Task: estimate the DFT (PBEsol) result for a (110) slab of AgAsBaTe3 in #11 (d_slab = 3.9 Å).
Answer: surface energy 0.41 J/m2

Q: What does DFT (PBEsol) give for a (001) slab of ordered PtGe0.5Sn0.5 in #59 (d_slab = 13.7 Å)?
A: The surface energy is 0.95 J/m2.

Q: What does MS-B86bl give for a (110) slab of I5In2Tl3 in #12 (d_slab = 9.2 Å) (remark: doubtful: it includes the strain energy of another functional's geometry)?
A: The surface energy is 0.06 J/m2.

Q: What does HSE06 hybrid DFT give for the (110) surface of TiV2Mo in F-43m (8.6 Å film) (remark: doubtful: it includes the strain energy of another functional's geometry)?
A: The surface energy is 2.34 J/m2.

Task: estimate the DFT (PBEsol) result for a (11-20) slab of Pb2S2SnTe in #164 (d_slab = 8.5 Å).
Answer: surface energy 0.29 J/m2

Q: What does MACE-MPA-0 (machine-learned potential) give for a (100) slab of Ba4BiOP in #107 (d_slab = 7.7 Å)?
A: The surface energy is 0.42 J/m2.

Task: estimate the HSE12s result for a (110) slab of Fe3MnNi2 in #99 (d_slab = 8.0 Å) (remark: doubtful: it includes the strain energy of another functional's geometry).
Answer: surface energy 1.55 J/m2

Task: estimate the r2SCAN+rVV10 result for the (110) surface of MgC2 in P42/mnm (13.9 Å film).
Answer: surface energy 0.93 J/m2

Task: estimate the r2SCAN meta-GGA result for a (010) slab of Ca6GaZn5 in #65 (d_slab = 7.6 Å).
Answer: surface energy 0.77 J/m2

Q: What does r2SCAN meta-GGA give for a (001) slab of Mo2Nb in #139 (d_slab = 4.8 Å)?
A: The surface energy is 3.82 J/m2.

Q: What does DFT-LDA give for a (110) slab of Bi2Br7Rb in #2 (d_slab = 12.7 Å) (remark: doubtful: it includes the strain energy of another functional's geometry)?
A: The surface energy is 0.38 J/m2.

Task: estimate the r2SCAN meta-GGA result for a (10-10) slab of Fe3SiZr2 in #194 (d_slab = 12.8 Å).
Answer: surface energy 2.39 J/m2